Computed values

ωB97X-D3(BJ) gives gaseous ClOF⁺ (doublet, cation of: fluorooxochlorine) a Hirshfeld charge of the chlorine atom of 0.82 e, a Hirshfeld charge of the oxygen atom of 0.10 e, a Hirshfeld charge of the fluorine atom of 0.08 e, a Hirshfeld spin on Cl of 0.38, a Hirshfeld spin on O of 0.57 and a Hirshfeld spin on F of 0.05.

HSE06 on r2SCAN geometries gives an In atom (with a share of the trapped electrons; neighbours O at 2.19, 2.20, 2.23 and 2.25 Å; nearest metal In at 2.89 Å; 4.91 Å from the defect) at interstitial H (charge -1; as a hydroxyl; nearest metals Ga at 2.4 Å, Ga at 2.7 Å, In at 2.7 Å, Ga at 2.8 Å and Ga at 3.1 Å) in non-crystalline In–Ga–Zn oxide with [In]:[Ga]:[Zn] = 2:1:1 (remark: such values missed their lab check, which had only other elements; a learned potential made the glass; the structure isn't a minimum in HSE06; it may ionize in a larger cell; metals trap two of the electrons, and in HSE06 such forms are almost never as stable as charge +1) a quadrupole coupling constant C_Q of ¹¹⁵In of -240 MHz and an EFG tensor asymmetry of 0.86.

harmonic transition-state theory on rev-vdW-DF2 gives the reaction N2* → 2 N* on Mo(110) (remark: this method missed its lab check on barriers) a log10(k$_1$/s⁻¹), forward step, T = 200 °C of 7.3, a log10(k$_1$/s⁻¹), forward step, T = 300 °C of 8.4, a log10(k$_1$/s⁻¹), forward step, T = 400 °C of 9.2, a log10 of the reverse rate constant in s⁻¹ at 300 °C, per site at unit coverages of -8.9 and a log10 of the fraction of gas-phase collisions with the surface that lead to reaction at 300 °C of 0.0.

rev-vdW-DF2 gives AlH2Cp adsorbed on Al-terminated Al3Ti(110) (remark: this method missed its lab check) a formation energy (against AlH2Cp(g)) of -2.25 eV and an energy of formation from Al(s), CH$_4$(g) and H$_2$(g) of 4.33 eV.

ωB97X-D3(BJ) gives the gas-phase insertion pathway from Al(CH$_3$)$_3$ + SiF$_2$ to Al(SiF$_2$CH$_3$)(CH$_3$)$_2$ a q(Al) (Hirshfeld, product) of 0.51 e and a q(Si) (Hirshfeld, product) of 0.34 e.

PBEsol ΔSCF on r2SCAN+rVV10 geometries gives a C atom (bonded to 2 H, C and Ga; one of 3 alike) of intact adsorbed GaEt3 on amorphous HfO$_2$ bearing 6.7 OH groups per square nanometer (surface coverage 0.84 nm⁻²) (remark: not checked against measurements; one small patch, and a learned potential made the glass) a core-level C 1s binding-energy shift (relative to C bonded to 2 H, C and Ga in gaseous GaEt3) of -2.05 eV.

r2SCAN+rVV10 predicts that a shorted capacitor of tetragonal (P4mm) BaTiO3 (001) between Cr(001) electrodes (16 cation planes thick, ending in TiO2 below and BaO above, bcc Cr strained to fit the film, single domain) (remark: not checked against measurements) has a minimum principal strain of the electrode matched to the film (tensile positive) of -0.6 % and an electrode ε$_1$ (higher principal value, matched to film, tensile +) of -0.6 %.

r2SCAN molecular dynamics gives the recoil ejection of Br from the surface of Si(100)-(2×1), with one H on each dimer atom, then modified (H replaced by Br: 6.8 per nm²) (kick along the outward normal to the Br atom, which has 1 Br-Si bond to the surface and is outermost, 1.18 nm² cell at 0 K) (remark: not checked against measurements) an estimated outward kinetic energy of the ejected Br atom after a recoil of 4.862 eV of 0.15 eV and an estimated outward kinetic energy of the ejected Br atom after a recoil of 5.236 eV of 0.68 eV.

a mean-field microkinetic model on rev-vdW-DF2 (worse than guessing on published processes) gives Ir thermal ALD on Ir(111) with Ir(CH₂CHCH₂)₃ as the precursor and (CH₃)₂NNH₂ as the co-reactant (doses: 10 Pa for 2 s then 100 Pa for 10 s, with 5 s purges) (remark: this model missed its lab check; the precursor already loosens a ligand as it lands; the model has no sink for the precursor's carbon, so any that stays limits growth; unlimited, CVD-like growth from an endless supply of gas, with solid C favoured) a net growth per cycle (GPC) of Ir at 400 °C of 1.9 atoms/nm².

PBE0-D3(BJ)//ωB97X-D3(BJ) predicts that the gas-phase dissociative electron attachment e⁻ + ZnCl(O2CH) → Zn(O2CH)⁻ (rearranged) + Cl (remark: not checked against measurements) has a 0 K thermochemical limit for the reaction of 2.43 eV.

HSE06 on r2SCAN geometries gives Ga-site Sb at the (11$\bar{2}$0) prism-plane stacking fault in GaN [P6$_3$mc, hexagonal] (fault vector 1/2[1$\bar{1}$01], defect charge q = 0) (remark: not checked against measurements) a segregation energy at the site closest to the fault plane (negative = bound) of -1.555 eV.

harmonic transition-state theory on r2SCAN+rVV10//rev-vdW-DF2 gives the reaction SiHN(CH3)2* → N(CH3)2* + SiH* on Si/Ti-terminated C54-TiSi2(131) (axes a < b < c) (remark: the same calculation in rev-vdW-DF2 missed its lab check on barriers) a log10(k$_1$/s⁻¹), forward step, T = 200 °C of 10.2, a log10(k$_1$/s⁻¹), forward step, T = 300 °C of 10.8, a log10(k$_1$/s⁻¹), forward step, T = 400 °C of 11.2 and a log10 of the reverse rate constant in s⁻¹ at 300 °C, per site at unit coverages of 10.9.

HSE06-D3(BJ)//r2SCAN+rVV10 gives the ligand transfer O* + SOCl2 → O-SOCl* + Cl*, which hands Cl to a top Ti atom (originally bonded to 5 O) on bare r-TiO$_2$(110) (r = rutile) (cell area 1.15 nm²) (remark: not checked against measurements; sensitive to the slab's thickness) a reaction barrier with respect to the adsorbed reactant of 0.34 eV, an energy of the transition state relative to the isolated reactants of -0.76 eV, a reverse activation barrier, E$_a$,rev of 1.52 eV and an effective activation energy E$_a$,eff (largest uphill climb from any state to a later one) of 0.34 eV.

CCSD(T)//PBE0-D3(BJ) gives the gas-phase reaction WF6 → WF5 + F an enthalpy of reaction at 298 K of 492.7 kJ/mol.

r2SCAN-D4//ωB97X-D3(BJ) predicts that the gas-phase ion-pair formation e⁻ + Si(NMe2)2(NEtMe) → Si(NMe2)(NEtMe)⁺ + NMe2⁻ + e⁻ (remark: not checked against measurements) has a 0 K thermochemical limit for the reaction of 8.72 eV.

CCSD(T)//PBE0-D3(BJ) gives the gas-phase reaction AlEt3(CO) → AlEt3 + CO a BDE at 298 K of 29.5 kJ/mol.